Within r²SCAN, an O atom (bonded to 2 In and 1 Ga; 3.19 Å from the defect) at an O vacancy holding two H (charge 0; as two H on metals; the missing O was bonded to 2 In and 2 Zn; nearest metals Zn at 2.1 Å, In at 2.2 Å, Zn at 2.6 Å, In at 3.2 Å and Ga at 3.4 Å) in amorphous InGaZnO4 of low density (5.24 g/cm³) (remark: not checked against measurements; a learned potential made the glass; includes a lasting rearrangement of the glass; with the core hole its sign may differ) is found to have an initial-state O 1s core-level binding energy shift relative to the O average in the defect-free film of 0.02 eV and an initial-state O 1s core-level binding energy shift relative to the same atom in the defect-free structure of -0.01 eV.